MACE-MPA-0 (machine-learned potential) predicts that lithium iron vanadium oxide (LiFeVO<sub>4</sub>) (Cmcm, orthorhombic) has a Γ-point frequency of the computational cell's topmost phonon branch of 816.1 1/cm.
MACE-MPA-0 (machine-learned potential) gives SnPbFeTaO<sub>6</sub> (F-43m, cubic) (remark: not the ground state) a Γ-point frequency of the computational cell's topmost phonon branch of 762.9 1/cm.
PBEsol predicts that rock-salt PbTe (Fm-3m) has a Γ-point frequency of the computational cell's topmost phonon branch of 80.61 1/cm.
r2SCAN predicts that ordered GaSb<sub>0.75</sub>P<sub>0.25</sub> (P-43m, cubic) has a Γ-point frequency of the computational cell's topmost phonon branch of 309.2 1/cm.
PBEsol gives ordered Mg<sub>0.5</sub>Zn<sub>0.5</sub>O (P4/mmm, tetragonal) a Γ-point frequency of the computational cell's topmost phonon branch of 498.6 1/cm and an enthalpy of mixing ΔH<sub>mix</sub> from the Fm-3m end members MgO and ZnO of -8.220 meV atom⁻¹.
PBE predicts that cubic CdTe has a Γ-point frequency of the computational cell's topmost phonon branch of 135.8 1/cm.
PBEsol predicts that TiFeCo2 (Fm-3m) has a Γ-point frequency of the computational cell's topmost phonon branch of 271.3 1/cm, a largest local spin magnetic moment μ<sub>spin</sub> of 2.734 μ_B, a direction-averaged Drude plasma frequency of 4.660 eV, a mean ρ<sub>0</sub> × λ over crystal directions of 8.497 10⁻¹⁶ Ω m² and an enthalpy of mixing ΔH<sub>mix</sub> from the Pm-3m end members TiCo and FeCo of 0.332 meV atom⁻¹.
PBEsol predicts that InGaPAs (Cm, monoclinic) has a Γ-point frequency of the computational cell's topmost phonon branch of 346.9 1/cm.
MACE-MPA-0 (machine-learned potential) predicts that PbGeTi2O6 (I4mm) has a Γ-point frequency of the computational cell's topmost phonon branch of 831.3 1/cm.
PBEsol predicts that In3GaP2Sb2 (Fmm2) has a Γ-point frequency of the computational cell's topmost phonon branch of 302.1 1/cm and an enthalpy of mixing ΔH<sub>mix</sub> from the P-4m2 end members In<sub>2</sub>PSb and Ga<sub>2</sub>PSb of 5.81 meV atom⁻¹.
MACE-MPA-0 (machine-learned potential) gives BaCaHfZrO<sub>6</sub> (I-4, tetragonal) a Γ-point frequency of the computational cell's topmost phonon branch of 758.5 1/cm.
PBE predicts that intermetallic NaAu<sub>3</sub> (Fm-3m, cubic) has a Γ-point frequency of the computational cell's topmost phonon branch of 241.9 1/cm.
PBE gives BaSr3Zr4O12 (Im-3m) a Γ-point frequency of the computational cell's topmost phonon branch of 780.1 1/cm.
PET-OMat-S (machine-learned potential) predicts that HfMoWTiO8 (Pmmm) (remark: doubtful: it relaxed to a cell whose proportions differ from the given one's by over 8%) has a Γ-point frequency of the computational cell's topmost phonon branch of 810.4 1/cm and an enthalpy of mixing ΔH<sub>mix</sub> from the Pmmm end members HfW<sub>2</sub>TiO<sub>8</sub> and HfMo<sub>2</sub>TiO<sub>8</sub> of -3.093 meV atom⁻¹.
PBEsol gives ordered PbTe<sub>0.25</sub>S<sub>0.75</sub> (Pm-3m, cubic) a Γ-point frequency of the computational cell's topmost phonon branch of 121.3 1/cm.
PBEsol gives Hg4TeSe3 (P-43m) a Γ-point frequency of the computational cell's topmost phonon branch of 162.3 1/cm and an enthalpy of mixing ΔH<sub>mix</sub> from the F-43m end members HgTe and HgSe of 8.004 meV atom⁻¹.